At the HISS level, InGa2AlP4 (R3m) shows a calculated direct band gap of 2.494 eV.